r²SCAN+rVV10 gives a free-standing (001) film of 3 cation layers cut from polar orthorhombic (Pca21) Hf0.5Zr0.5O2 (polar axis c, Hf and Zr in alternate planes, with 1 × (F⁻ added on the positive face and O replaced by F on the negative face) per 26 Å² cell) (remark: not checked against measurements) a mean bond length in cation layer 1 (counted from the polarization's positive face) of 2.064 Å, a mean bond length in cation layer 2 (counted from the polarization's positive face) of 2.147 Å and a mean bond length in cation layer 3 (counted from the polarization's positive face) of 2.092 Å.
rev-vdW-DF2 predicts that the reaction CH3NCH* → CH3N* + CH* on Si-terminated hexagonal MoSi2(10-11) (remark: not checked against measurements) has a reaction energy (each species adsorbed separately) of -0.29 eV.
r²SCAN ΔSCF on r²SCAN+rVV10 geometries predicts that a C atom (bonded to H, 2 C and Zr; one of 5 alike) of intact adsorbed ZrCp(NMe2)3 on clean Mo(110) (adsorbed at a surface density of 0.89 × 10¹⁴ per cm²) (remark: not checked against measurements) has an initial-state part of the C 1s shift (relative to C bonded to H, 2 C and Zr in gaseous ZrCp(NMe2)3, after adding the adsorbate-free surface's work function) of 1.67 eV.
harmonic transition-state theory on RPBE//rev-vdW-DF2 predicts that the dissociation of adsorbed AlH(CH₃)₂F into adsorbed Al(CH₃)₂F and H on the Al/Ir-terminated IrAl(110) surface (remark: a bond is so stretched that an adsorbate may be little more than its pieces) has a log10 of the forward rate constant in s⁻¹ (200 °C) of 12.4, a log10 of the forward rate constant in s⁻¹ (300 °C) of 12.6 and a log10 of the forward rate constant in s⁻¹ (400 °C) of 12.7.
ωB97M-V//ωB97X-D3(BJ) gives the gas-phase dissociative electron attachment e⁻ + Al(OH) → Al + OH⁻ (remark: not checked against measurements) a thermochemical threshold energy at 0 K of 3.97 eV.
HSE06 on r²SCAN geometries predicts that an O atom (bonded to 1 In and 2 Ga; 3.65 Å from the defect) at interstitial H (charge +1; as a hydroxyl; nearest metals In at 2.6 Å, Zn at 2.6 Å, In at 2.6 Å, Ga at 2.7 Å and Zn at 2.9 Å) in amorphous InGaZnO4 (cooled at 3 K/ps) (remark: such values missed their lab check; a learned potential made the glass; includes a lasting rearrangement of the glass) has a quadrupole coupling C_Q of ¹⁷O of 5.14 MHz.
r²SCAN+rVV10//rev-vdW-DF2 gives CO2 adsorbed on Ir(111) precovered with 13.6 F per nm² (1.03 nm² cell) (remark: the same calculation in rev-vdW-DF2 missed its lab check on clean surfaces) an adsorption energy (negative if bound) of -1.08 eV.
r²SCAN ΔSCF predicts that an O atom (neighbours Ga at 2.01 Å (which has 5 O), In at 2.20 Å (5 O), In at 2.20 Å (5 O), In at 2.27 Å (5 O)) in amorphous 3:1:1 indium-gallium-zinc oxide (sample 3, generated by quenching, no defect introduced) (remark: not checked against measurements; a learned potential made the glass) has a core-level O 1s binding-energy shift (relative to its element's mean in the defect-free film) of -0.07 eV.
r2SCAN gives a Zn atom (bonded to 4 O; 2.75 Å from the defect) at an O vacancy holding two H (charge +2; as one H on metal and a hydroxyl; the missing O was bonded to 4 Zn; nearest metals Zn at 2.1 Å, Zn at 2.2 Å, Zn at 2.3 Å, Zn at 2.8 Å and Zn at 3.7 Å) in non-crystalline Ga-Zn oxide of metal composition Ga:Zn = 1:5 (remark: such values missed their lab check; a learned potential made the glass) a quadrupole coupling C_Q of ⁶⁷Zn of 23.1 MHz and a field-gradient asymmetry η of 0.52.
HSE06+rVV10 on r²SCAN+rVV10 geometries predicts that single K atom on freestanding pristine monolayer 1T-PtSe₂ (adatom binding site, substrate supercell of 48 atoms) (remark: the spin state depends on the k-mesh) has a highest filled level relative to the vacuum (on the atom's side) of -3.58 eV and a lowest empty level relative to the vacuum (on the atom's side) of -3.00 eV.
r²SCAN+rVV10 gives Cl on Se's site beside a vacancy of Se across the layer in free-standing monolayer 2H-WSe2 (remark: a lower bound, as the guest's own compounds aren't counted; not checked against measurements) a formation energy when neutral (W-rich, with Cl from Cl2 gas) of 1.65 eV and a formation energy when neutral (Se-rich, with Cl from Cl2 gas) of 3.27 eV.
LAK on r²SCAN geometries gives an O atom (bonded to 3 In and 1 Zn; 2.64 Å from the defect) at interstitial H (charge -1; as H on metal; nearest metals In at 1.9 Å, In at 2.2 Å, In at 2.5 Å, In at 2.6 Å and Zn at 3.2 Å) in amorphous 4:1:1 indium-gallium-zinc oxide (remark: such values missed their lab check; a learned potential made the glass; usually not the lowest form at this charge; includes a lasting rearrangement of the glass) a quadrupole coupling C_Q of ¹⁷O of 3.03 MHz.
ωB97X-D3(BJ) gives the transition state of the gas-phase silylation Co(acac)2 + SiH4 → Co(SiH3)(acac) + Hacac (quartet path; Hacac: acetylacetone (enol), acac: acetylacetonate) a Co-O distance (breaking bond) of 1.97 Å, a Co-O Mayer bond order (breaking bond) of 0.55, a H-Si distance (breaking bond) of 1.89 Å, a H-Si Mayer bond order (breaking bond) of 0.37, a Co-Si distance (forming bond) of 2.51 Å and a Co-Si Mayer bond order (forming bond) of 0.60.
r²SCAN-D4/SMD//B3LYP-D4 with no outer waters and a literature proton hydration energy predicts that the solution-phase equilibrium [WO₂(HPO₄)(OH)(H₂O)₂]⁻ ⇄ [WO₂(HPO₄)(OH)₂(H₂O)]²⁻ + H⁺ (solvent: water) (ligand, in any protonation state: phosphate) (remark: the same calculation in ωB97M-V/SMD missed its lab check; the method's mean absolute error on like measurements is 4.0 log units) has a pKa at 25 °C of 4.8.
transition-state theory on optB88-vdW//r²SCAN+rVV10 gives the reaction O-H* + HfCp(NMe2)3 → O-Hf(C5H5)(NMe2)2* + HNMe2 (HfCp(NMe2)3 = (cyclopentadienyl)tris(dimethylamido)hafnium) at a full inhibitor layer of trichloro(propyl)silane (bound by Si(nPr)Cl3 + H* → SiC3H7Cl2* + HCl; 2.5 per nm²), less one molecule per cell, on amorphous HfO₂ with 6.7 OH per 100 Å² of surface (cell footprint 1.19 nm², gas pressure set to 10 Pa) (remark: not checked against measurements; a surface atom is drawn up, over an unknown barrier; from a constrained structure, not a true saddle; one patch of a glass that a learned potential made; the top may be a constrained point on the way into the layer; with estimated vibrations) a Arrhenius activation energy of the reaction from the adsorbed state (250 °C) of 1.35 eV, a log10 of the rate constant of the reaction from the adsorbed state in s⁻¹ (250 °C) of -4.9, a log10 of the reverse rate constant in s⁻¹ (250 °C) of 5.4 and a log10 of the reaction probability per collision (250 °C) of -11.5.
r²SCAN+rVV10 predicts that a free-standing (0001) film of 4 cation layers cut from hexagonal (P-3m1) La2O3 (3.9 × 3.9 × 6.1 Å cell setting, bare surfaces, lateral lattice parameters relaxed, areas from the unrelaxed slab) (remark: not checked against measurements) has an effective coordination number in cation layer 1 (counted from the surface, mean of both faces) of 4.7 and an effective coordination number in cation layer 2 (counted from the surface, mean of both faces) of 5.9.
r²SCAN-D4//ωB97X-D3(BJ) predicts that gaseous ReO3F (name: fluorotrioxorhenium) (remark: not checked against measurements) has a vertical ionization energy of 12.27 eV, an adiabatic ionization energy of 12.07 eV, a vertical electron affinity of 0.86 eV, an adiabatic electron affinity of 1.68 eV and an anion vertical detachment energy of 2.63 eV.
r²SCAN+rVV10 predicts that the reaction Si-O + HF → Si-F + H-O of one molecule with one Si-O bond in densified amorphous SiO2 (at the bond with the lowest transition state found) (remark: barely checked against measurements; the glass is a bond-switching model; probably about 0.2 eV too low, to judge by coupled cluster on molecules) has an activation barrier (from the molecule's lowest state beside the bond) of 0.58 eV.
PBEsol (partly with r²SCAN force constants) + T-matrix and Boltzmann transport predicts that the Cd_Zn defect in zinc telluride (ZnTe) (neutral defects at 1e20 cm⁻³) (remark: the same calculation in r2SCAN missed its lab check; a lower structure may have been missed; this charge state may not be the stable one) has a reduction of the lattice thermal conductivity at 300 K of 24 % and an added thermal resistivity at 300 K of 15 m K/kW.
ωB97M-V/SMD//B3LYP-D4 gives the aqueous-phase reaction Ge(GeH₃)(SiH₃)(OH)-GeH₃ + HF₂⁻ (Ge–Ge cleavage, SiGe cluster model) (3 additional explicit water molecules, 1 M etchant, direct pathway without an adduct, not the lowest path found) (remark: this method missed its lab check; rough, as a constrained structure stands in for a saddle; ωB97M-V's barriers for Ge and SiGe are far above those from measured etch rates) a Gibbs energy barrier at 25 °C (largest rise from the reactants or any minimum reached first) of 143.8 kJ/mol.
PBEsol predicts that the Cl-for-Sc substitution at the coincidence-type interphase boundary between (111)-oriented Al₃Sc and (0001)-oriented Ru (one solute atom per 0.87 nm², with Ru strained 2.7% and 2.7% to fit a 3:13 surface-cell match at 16.1° rotation) (remark: not checked against measurements; an idealized interface, with no sites tried inside the Ru) has a segregation energy from a substitutional site in bulk Al3Sc (negative if bound) (most stable site) of -1.12 eV.
transition-state theory on r²SCAN+rVV10 gives the reaction N-H* + Hf(NMe2)4 → N-Hf(NMe2)3* + HNMe2 (Hf(NMe2)4 = tetrakis(dimethylamido)hafnium) at a full inhibitor layer of methanesulfonic acid (bound by MeSO3H + NH2* → CH3SO3* + NH3; 3.4 per nm²), less one molecule per cell, on a-Si₃N₄ with an areal density of 4.3 per nm² for NH₂ and 4.3 per nm² for NH (cell footprint 1.16 nm², gas pressure set to 10 Pa) (remark: not checked against measurements; its edge-sharing tetrahedra may be unusually reactive; one patch of a glass that a learned potential made; the slab has a lower form; with estimated vibrations) a Arrhenius activation energy of the reaction from the adsorbed state (250 °C) of 1.26 eV, a log10 of the prefactor of the reaction from the adsorbed state in s⁻¹ (250 °C) of 13.1, a log10 of the rate constant of the reaction from the adsorbed state in s⁻¹ (250 °C) of 1.0, a log10 of the reverse rate constant in s⁻¹ (250 °C) of 9.3 and a log10 of the reaction probability per collision (250 °C) of -14.8.
PBEsol + Boltzmann transport with a constant mean free path predicts that hexagonal tin tantalum sulfide (SnTa₃S₆) (#193) (cell and coordinates from the r²SCAN meta-GGA) (remark: the same calculation in r2SCAN missed its lab check; so anisotropic that a polycrystal's value can lie far from the mean) has an apparent carrier density from the size of the mean Hall coefficient at 295 K of 0.529 ×10²² cm⁻³ and a Hall mobility at 295 K per nm of mean free path of 3.16 cm²/(V s).
HSE06 gives the Rh_Si defect in orthorhombic Si₂ON₂ (#36) a distance from the Rh atom to its nearest neighbour, O (charge +1) of 1.79 Å, a displacement of the Rh atom from the lattice site (charge +1) of 0.20 Å, a distance from the Rh atom to its nearest neighbour, O (charge 0) of 1.88 Å, a displacement of the Rh atom from the lattice site (charge 0) of 0.27 Å, a distance from the Rh atom to its nearest neighbour, O (charge -1) of 1.96 Å and a displacement of the Rh atom from the lattice site (charge -1) of 0.40 Å.